Computed values

| Crystal | Case | Theory | Remark | Bader charge of Mo (ground state) [e] | Bader charge of Mo (with the core hole, counting its charge) [e] |
|---|---|---|---|---|---|
| clean Mo(110) | surface Mo atom (bonded to 2 H and 10 Mo, and to Se of the adsorbate; 0.1 Å above the adsorbate-free surface's top heavy atom) beside reacted H2Se (split into Se (on Mo) and 2 × H (on Mo)), adsorbed at an areal density of 0.89/nm² | r2SCAN on r2SCAN+rVV10 geometries | other products may be lower | 0.40 | -0.04 |